First-principles data

## rutile SnO2 (P42/mnm), Ta on Sn's site next to a vacancy of Sn, charge -2, spin 1/2, about C1 symmetry, nucleus: Sn with 6 O at 2.02 to 2.08 Å, 2.07 Å from the atom with the most spin
DD-PBE0 on HSE06 geometries results
remark: the isotropic part lacks core polarization
a_iso(¹¹⁹Sn): 240 MHz
A_dip(¹¹⁹Sn) (A∥ = A_iso + 2A_dip): 5.33 MHz